Crystal, Space group, Method, Remark, Result
Mg2ZrCr, "C2/m, monoclinic", r²SCAN, -, max. atomic moment 3.65 Bohr magnetons; spontaneous magnetization 0.32 T; absolute spin polarisation at the Fermi level 17 %; energy gain of the FM state over the most stable alternative spin configuration 56 meV per magnetic atom
Fe6Ni2Al, "R-3, rhombohedral", r²SCAN, -, max. atomic moment 2.73 Bohr magnetons; spontaneous magnetization 1.91 T; absolute spin polarisation at the Fermi level 58 %; energy gain of the FM state over the most stable alternative spin configuration 117 meV per magnetic atom
GeIr2O6, "P-421m, tetragonal", r²SCAN, -, max. atomic moment 0.36 Bohr magnetons; spontaneous magnetization 0.00 T; energy gain of the FM state over the most stable alternative spin configuration -28.2 meV per magnetic atom
TiMnH, "P4/mmm, tetragonal", r²SCAN, -, max. atomic moment 2.95 Bohr magnetons; spontaneous magnetization 0.00 T; absolute spin polarisation at the Fermi level 0.00 %; energy gain of the FM state over the most stable alternative spin configuration -147 meV per magnetic atom
Cu2WO5, "C2/m, monoclinic", r²SCAN+U, -, max. atomic moment 0.64 Bohr magnetons; spontaneous magnetization 0.00 T; energy gain of the FM state over the most stable alternative spin configuration -12 meV per magnetic atom
La4NiMn3O12, "P-1, triclinic", r²SCAN+U, -, max. atomic moment 3.41 Bohr magnetons; spontaneous magnetization 0.64 T; absolute spin polarisation at the Fermi level 100 %; energy gain of the FM state over the most stable alternative spin configuration 34 meV per magnetic atom
SrCrSnAs2, Pbcm, r²SCAN, -, max. atomic moment 2.80 Bohr magnetons; spontaneous magnetization 0.00 T; absolute spin polarisation at the Fermi level 0.00 %; energy gain of the FM state over the most stable alternative spin configuration -61 meV per magnetic atom
Ni3IrO5, "Cmcm, orthorhombic", r²SCAN+U, the magnetic order is undecided, max. atomic moment 1.59 Bohr magnetons; spontaneous magnetization 0.00 T; absolute spin polarisation at the Fermi level 0.00 %; energy gain of the FM state over the most stable alternative spin configuration -1 meV per magnetic atom
CuNbO4, "P21/m, monoclinic", r²SCAN, -, max. atomic moment 0.86 Bohr magnetons; spontaneous magnetization 0.31 T
MgTiNb2, "P-3m1, trigonal", r²SCAN, the magnetic order is undecided, max. atomic moment 1.16 Bohr magnetons; spontaneous magnetization 0.00 T; absolute spin polarisation at the Fermi level 0.00 %
CsCe(CN2)2, "C2/c, monoclinic", r²SCAN, the magnetic order is undecided, max. atomic moment 0.96 Bohr magnetons; spontaneous magnetization 0.00 T
BaSr2MnPHF4, "R3m, rhombohedral", r²SCAN, -, max. atomic moment 3.36 Bohr magnetons; spontaneous magnetization 0.00 T; energy gain of the FM state over the most stable alternative spin configuration -155 meV per magnetic atom